Compound & System & Functional & Remark & Result \\
\hline
near-interfacial V_O defect with one H atom added, a-HfO2 on a-SiO2 & 1.2 Å into the amorphous HfO2 from interface 1 & HISS & one site in one model; a metastable level in HSE06; the passivant doesn't stay bonded at the defect; the same calculation in HSE06 missed its lab check & transition level above valence band of amorphous HfO2 (+2/+1) 2.06 eV \\
V_O near the a-HfO2/a-Al2O3 interface & 5.2 Å into the amorphous HfO2 from interface 2, at a site bonded to 4 Hf & r²SCAN & one site in one model; a lower structure may be missing; the same calculation in HSE06 missed its lab check & transition level above valence band of amorphous HfO2 (+2/0) 3.05 eV \\